Calculated properties

crystal, space group, system, functional, C–C bond length at the defect [Å]
beta-Ga2O3, C2/m, "C–C complex (CO–CO), charge -1, at a 3-fold site of O, Ci but nearly C2h symmetry", HSE06 at r2SCAN's lattice, 1.464
baddeleyite (O2Zr), -, "C–C complex (CO–CO), charge state -2, on 4-fold and 3-fold coordinated O sites, C1 symmetry", HSE06 at r2SCAN's lattice, 1.516
4H-SiC, P63mc, "interstitial C, 4H polytype, charge -1, Cs symmetry", RPBE at r2SCAN's lattice, 1.431